DFT results

Within EAM (force field), Fe3Al in Fm-3m (remark: without LO-TO splitting) is found to have a highest Γ-point phonon frequency of 324 1/cm. HfAgZnIn in P4mm was studied in HSE06 (remark: without LO-TO splitting), where its highest Γ-point phonon frequency equals 173 1/cm.